Computed values

compound & space group & case & functional & remark & result \\
\hline
Sr2TiNbO6 & I4/m & Y substituting for Sr, 12.5% Y & DFT (PBEsol) & - & unit-cell edge length a 5.546 Å; length of lattice vector c 7.956 Å; average nearest-neighbor distance at the 12-coordinate dopant site 2.714 Å; per-atom volume change ΔV/V0 -0.842 % \\
Sn₂Hf₃GeSi₂O₁₆ & Pmm2 & - & DFT (PBE) & doubtful: it includes the strain energy of another functional's geometry & ΔEf -2.4 eV per atom \\